Simulation summary

formula & symmetry & case & functional & remark & result \\
\hline
LaAu$_{2}$ & - & (110)-cut slab, about 8 Å thick, with platinum in place of the outermost gold & BLYP & - & work function 2.94 eV \\
Au$_{6}$Ag$_{5}$Cu(001) & Immm & 12.1 Å thick & PBEsol & - & surface energy 1.16 J/m2 \\
Te$_{2}$O$_{3}$F$_{2}$ & P$\bar{1}$ & 2D form, 1 layer thick & HSE06+D3 & - & cleavage energy 0.37 J/m2 \\
Ti$_{3}$NbFe$_{2}$(110) & P4/mmm & 10.4 Å thick & HSE06 & - & density of states within about 0.2 eV of the Fermi level 0.488 states/eV per atom \\
Zr$_{4}$Ti$_{3}$N$_{7}$ & P$\bar{1}$ & Mo$_{\mathrm{Ti}}$ center (site 2 of 2), sublattice concentration 1/6 & r2SCAN & - & density of states within about 0.4 eV of the Fermi level 0.361 states/eV per atom \\
CuZnAs(0001) & P$\bar{3}$m1 & 7.2 Å thick & r2SCAN & - & mean distance to the nearest neighbour 2.429 Å; distance between the film's outermost nuclei 4.634 Å; shortest distance between two atoms 2.397 Å \\
Sc$_{4}$Ir$_{2}$PdZn & R$\bar{3}$m & Ag$_{\mathrm{Zn}}$ center, sublattice concentration 1/4 & LDA & - & density of states within about 0.4 eV of the Fermi level 0.584 states/eV per atom \\
HfTi$_{3}$C$_{2}$N$_{2}$ & R3m & - & MACE-MPA-0 (machine-learned potential) & - & formation energy -1.36 eV/atom \\
RbAgS$_{3}$(001) & C2/c & 7.0 Å thick & HSE06 & - & ionization energy 4.95 eV \\
VPO$_{5}$ & P4/nmm & - & HSE06+D3 & - & calculated smallest direct gap 3.415 eV; hole mass (harmonic mean over directions) 1.950 m_e \\
Sr$_{2}$CoTcO$_{6}$ & I4/m & - & PBEsol & not the ground state & density of states within about 0.2 eV of the Fermi level 0.529 states/eV per atom; spin polarisation near the Fermi level -82.03 %; elastic constant C11 243.5 GPa; elastic constant C12 85.23 GPa; elastic constant C13 145.3 GPa; elastic constant C33 206.3 GPa \\
Ti5TaCo6 & Cmmm & (010) surface, 6.3 Å film & PBEsol & - & density of states within about 0.2 eV of the Fermi level 0.786 states/eV per atom; largest spin moment on one atom 0.000 μB \\
Mg$_{3}$Pd$_{2}$AuGa$_{3}$ & P$\bar{6}$2m & Mn$_{\mathrm{Mg}}$ center, sublattice concentration 1/9 & r2SCAN & - & density of states within about 0.4 eV of the Fermi level 0.302 states/eV per atom; spin polarisation near the Fermi level -0.76 %; net spin moment of the cell 4.282 μB; largest spin moment on one atom 4.253 μB \\
Hf2CoN2 & I4/mmm & (001) surface, 5.8 Å film & HSE06 & - & calculated band gap 0.00 eV \\
Mg2ZrSc5Ru4 & I4/mmm & - & r2SCAN & - & formation energy -0.53 eV/atom \\
CuCd$_{2}$GaTe$_{4}$ & I$\bar{4}$2m & Zn$_{\mathrm{Cd}}$ center, sublattice concentration 1/8 & DSH & - & calculated widest gap near the Fermi level 1.652 eV; calculated gap between filled and empty levels 1.652 eV \\